DFT results

Sr2TiO4 (Immm), neutral Sr vacancy, under -0.75% of biaxial strain in the (100) plane, 35-atom cell by DFT-PBEsol => M_tot per cell 2 μB, largest on-site spin moment 0.190 μB
Sn₃CuAu₂ (R-3c) by DFT-PBEsol => calculated E_gap 0.0 eV
Co₂AgNaO₄ (P-1) by DFT-r2SCAN (remark: doubtful) => hole conductivity effective mass (directional harmonic mean) 3.873 m_0
tetradymite-type Sb₂SeTe₂, isolated sheet, 1L by PBEsol+D3(BJ) => valence band maximum below the vacuum level 5.0 eV